LAK on r2SCAN geometries run on non-crystalline In–Ga–Zn oxide with [In]:[Ga]:[Zn] = 2:1:1, In atom (bonded to 6 O; to 5 O without the defect; 3.64 Å from the defect) at interstitial H (charge -1; as H on metal; nearest metals Ga at 1.6 Å, Zn at 2.4 Å, In at 2.7 Å, In at 3.3 Å and In at 3.3 Å) (remark: such values missed their lab check, which had only other elements; a learned potential made the glass; usually not the lowest form at this charge; the sign means little, as η is near 1) finished: ¹¹⁵In quadrupole coupling C_Q (eQV_zz/h) = 202 MHz
r2SCAN run on non-crystalline In–Ga–Zn oxide with [In]:[Ga]:[Zn] = 10:1:1, In atom (neighbours O at 2.06, 2.12, 2.13, 2.17 and 2.51 Å; nearest metal In at 3.12 Å; 2.24 Å from the defect) at an O vacancy (charge +2; the missing O was bonded to 4 In; nearest metals In at 2.2 Å, In at 2.5 Å, In at 2.6 Å, In at 2.6 Å and In at 3.7 Å) (remark: such values missed their lab check, which had only other elements; a learned potential made the glass) finished: ¹¹⁵In quadrupole coupling C_Q (eQV_zz/h) = 199 MHz, EFG asymmetry parameter η = 0.49
LAK on r2SCAN geometries run on non-crystalline In–Ga–Zn oxide with [In]:[Ga]:[Zn] = 5:1:6, In atom (bonded to 5 O; 3.32 Å from the defect) at an O vacancy (charge +2; the missing O was bonded to 3 In; nearest metals In at 2.3 Å, In at 2.5 Å, In at 3.0 Å, In at 3.2 Å and In at 3.3 Å) (remark: such values missed their lab check, which had only other elements; a learned potential made the glass; includes a lasting rearrangement of the glass) finished: ¹¹⁵In quadrupole coupling C_Q (eQV_zz/h) = 129 MHz
r2SCAN with semicore states run on a-InGaZnO₄ (cooling rate 3 K/ps), In atom (bonded to 5 O at 2.04 to 2.21 Å), non-defective cell, melt-quench realization 1 (remark: such values missed their lab check, which had only other elements; a learned potential made the glass) finished: ¹¹⁵In quadrupole coupling C_Q (eQV_zz/h) = -206 MHz
r2SCAN with semicore states run on non-crystalline In–Ga–Zn oxide with [In]:[Ga]:[Zn] = 4:1:1, In atom (bonded to 6 O at 2.06 to 2.34 Å), non-defective cell, melt-quench realization 3 (remark: such values missed their lab check, which had only other elements; a learned potential made the glass) finished: ¹¹⁵In quadrupole coupling C_Q (eQV_zz/h) = 285 MHz
LAK on r2SCAN geometries run on non-crystalline In–Ga–Zn oxide with [In]:[Ga]:[Zn] = 3:1:2, In atom (bonded to 5 O; 2.89 Å from the defect) at interstitial H (charge -1; as a hydroxyl; nearest metals Zn at 2.4 Å, Zn at 2.4 Å, Zn at 2.5 Å, In at 2.8 Å and In at 2.9 Å) (remark: such values missed their lab check, which had only other elements; a learned potential made the glass; metals trap two of the electrons, and in HSE06 such forms are almost never as stable as charge +1) finished: ¹¹⁵In quadrupole coupling C_Q (eQV_zz/h) = -264 MHz
HSE06 on r2SCAN geometries run on In₂O₃ with an amorphous structure, In atom (bonded to 5 O and 1 H; to 6 O without the defect; 2.34 Å from the defect) at an O vacancy holding two H (charge +2; as one H on metal and a hydroxyl; the missing O was bonded to 4 In; nearest metals In at 1.9 Å, In at 2.2 Å, In at 2.3 Å, In at 2.5 Å and In at 3.7 Å) (remark: such values missed their lab check, which had only other elements; a learned potential made the glass) finished: ¹¹⁵In quadrupole coupling C_Q (eQV_zz/h) = 295 MHz
LAK on r2SCAN geometries run on non-crystalline In–Ga–Zn oxide with [In]:[Ga]:[Zn] = 2:2:1, In atom (bonded to 6 O at 2.08 to 2.21 Å), non-defective cell, melt-quench realization 1 (remark: such values missed their lab check, which had only other elements; a learned potential made the glass) finished: ¹¹⁵In quadrupole coupling C_Q (eQV_zz/h) = 66 MHz
r2SCAN run on non-crystalline In–Ga–Zn oxide with [In]:[Ga]:[Zn] = 5:1:3, In atom (bonded to 5 O at 2.04 to 2.16 Å), non-defective cell, melt-quench realization 2 (remark: such values missed their lab check, which had only other elements; a learned potential made the glass) finished: ¹¹⁵In quadrupole coupling C_Q (eQV_zz/h) = 128 MHz, EFG asymmetry parameter η = 0.87
HSE06 on r2SCAN geometries run on non-crystalline In–Ga–Zn oxide with [In]:[Ga]:[Zn] = 4:2:3, In atom (bonded to 5 O; to 6 O without the defect; 2.51 Å from the defect) at an O vacancy holding one H (charge +1; as H on metal; the missing O was bonded to 1 In, 1 Ga and 2 Zn; nearest metals Zn at 1.8 Å, Zn at 2.1 Å, In at 2.5 Å, Ga at 2.9 Å and Zn at 3.4 Å) (remark: such values missed their lab check, which had only other elements; a learned potential made the glass; the sign means little, as η is near 1) finished: ¹¹⁵In quadrupole coupling C_Q (eQV_zz/h) = -177 MHz
LAK on r2SCAN geometries run on amorphous InZnO_x (In/Zn = 1/5), In atom (bonded to 5 O; 2.27 Å from the defect) at an O vacancy holding one H (charge -1; as H on metal; the missing O was bonded to 1 In and 3 Zn; nearest metals Zn at 1.8 Å, Zn at 2.2 Å, In at 2.3 Å, Zn at 2.5 Å and Zn at 3.1 Å) (remark: such values missed their lab check, which had only other elements; a learned potential made the glass; it may ionize in a larger cell; metals trap two of the electrons, and in HSE06 such forms are almost never as stable as charge +1) finished: ¹¹⁵In quadrupole coupling C_Q (eQV_zz/h) = 124 MHz
HSE06 on r2SCAN geometries run on amorphous InGaO_x (In/Ga = 3/1), In atom (bonded to 5 O; 3.06 Å from the defect) at an O vacancy holding two H (charge 0; as two H on metals; the missing O was bonded to 1 In and 2 Ga; nearest metals Ga at 1.8 Å, In at 2.2 Å, Ga at 2.5 Å, Ga at 2.9 Å and Ga at 3.5 Å) (remark: such values missed their lab check, which had only other elements; a learned potential made the glass) finished: ¹¹⁵In quadrupole coupling C_Q (eQV_zz/h) = 246 MHz
HSE06 on r2SCAN geometries run on amorphous In-Ga-Zn oxide (In:Ga:Zn = 1:1:2), In atom (with a share of the trapped electrons; neighbours O at 2.10, 2.15, 2.19 and 2.31 Å; nearest metal In at 2.80 Å; 2.64 Å from the defect) at interstitial H (charge -1; as a hydroxyl; nearest metals Ga at 2.4 Å, In at 2.6 Å, Zn at 2.9 Å, Ga at 3.1 Å and Ga at 3.3 Å) (remark: such values missed their lab check, which had only other elements; a learned potential made the glass; metals trap two of the electrons, and in HSE06 such forms are almost never as stable as charge +1; includes a lasting rearrangement of the glass) finished: ¹¹⁵In quadrupole coupling C_Q (eQV_zz/h) = -202 MHz, EFG asymmetry parameter η = 0.81
r2SCAN run on non-crystalline In–Ga–Zn oxide with [In]:[Ga]:[Zn] = 1:2:1, In atom (bonded to 6 O; 3.68 Å from the defect) at an O vacancy (charge 0; the missing O was bonded to 3 Ga; nearest metals Ga at 1.6 Å, Ga at 1.8 Å, Ga at 2.4 Å, Zn at 2.7 Å and Ga at 3.5 Å) (remark: such values missed their lab check, which had only other elements; a learned potential made the glass) finished: ¹¹⁵In quadrupole coupling C_Q (eQV_zz/h) = 195 MHz, EFG asymmetry parameter η = 0.55